Q: What does r2SCAN+rVV10 give for TcBr4 [Pbca, no. 61]?
A: The mh* along b is 13 m_0 and the hole mass parallel to the c-axis is 17 m_0.

Task: estimate the r²SCAN result for Nb6VCr [I4/mmm].
Answer: perceptual lightness L* 83, CIELAB a* (+ red, − green) -1, CIE b* 4 and C* value in CIELAB color space 4

Task: estimate the r²SCAN result for PmAsO4 [I4_1/amd, no. 141].
Answer: Pm 5d electron count per atom (filled states) 1.1, occupied Pm 5d band centre relative to the VBM -2.59 eV, As 4s electron count per atom (filled states) 0.6, occupied As 4s band centre relative to the VBM -7.74 eV, As 4p electron count per atom (filled states) 1.2 and occupied As 4p band centre relative to the VBM -4.24 eV

Q: What does r²SCAN give for Hf3Au2Al [Fd-3m]?
A: The N(EF) with SOC is 0.62 per eV per atom.

Task: estimate the r²SCAN result for V6Mo5Pd [Immm, no. 71].
Answer: perceptual lightness L* 83, CIELAB a* (+ red, − green) 2, CIE b* 3 and C* value in CIELAB color space 4

Q: What does r²SCAN give for TbIr2Ge2 [P4/nmm, no. 129]?
A: The plasma frequency ωp is 4.02 eV, the vF,rms is 5.00 ×10⁵ m/s, the resistivity–mean free path product (ρλ) is 16.3 ×10⁻¹⁶ Ω m², the ωp,min is 2.17 eV, the max. plasma freq. is 4.67 eV and the product of resistivity and electron mean free path along the most favourable axis is 12.3 ×10⁻¹⁶ Ω m².

Q: What does r2SCAN+U shifted to the HSE06 gap give for SrCaMnNbO6 [I-4m2, no. 119]?
A: The calculated optical absorption onset relative to Eg is 0.48 eV, the threshold energy for direct absorption of 10 per micrometer is 5.19 eV, the α_direct at λ = 589 nm is 0.00 per μm and the ideal solar cell efficiency for a 0.5 μm thick absorber with direct absorption only is 5.5 %.

Task: estimate the r²SCAN result for Sc6P2O [P21/c].
Answer: electronic DOS at the Fermi energy 0.78 per eV per atom